Simulation summary

Cd2Hg2ZnS5 (Imm2) was studied in r²SCAN, where its formation energy equals -0.6 eV/atom.
Within PBEsol, AuAgCu2 (P4/mmm) is found to have a formation energy of 0.0 eV/atom.
Nb2Ta2CN3 (P3m1) was studied in r²SCAN, where its formation energy equals -1.0 eV/atom.
Within PET-OMat-S (machine-learned potential), InGa3P4 (Pmm2) is found to have a formation energy of -0.4 eV/atom.
HfZrSn (I4mm) was studied in HSE06, where its formation energy equals -0.4 eV/atom.
Within vdW-DF-cx, Zr2TiSSe5 (Cm) (remark: doubtful: it includes the strain energy of another functional's geometry) is found to have a formation energy of -1.3 eV/atom.
Within HSE06, Cu2CdSiO4 (C2/m) is found to have a formation energy of -1.4 eV/atom.
TiIrCdAl (F-43m) was studied in PET-MAD-S 1.6 (machine-learned potential), where its formation energy equals -0.4 eV/atom.
Within MACE-MPA-0 (machine-learned potential), W2Nb5 (R-3m) is found to have a formation energy of 0.0 eV/atom.
Mo2PdSi3 (Amm2) was studied in HSE06, where its formation energy equals -0.1 eV/atom.
La2YLuO6 (P-6m2) was studied in MS0, where its formation energy equals -3.5 eV/atom.
Within PBEsol, Al3P2As (I-4m2) is found to have a formation energy of -0.5 eV/atom.